DFT results

With LDA, we obtain for InGaPSb (space group P3m1) a calculated energy band gap of 0.00 eV. Calculations on CdLi2Sn (space group F-43m) (on the lattice of Li2MgSn) with sX-LDA yield a calculated energy band gap of 0.00 eV.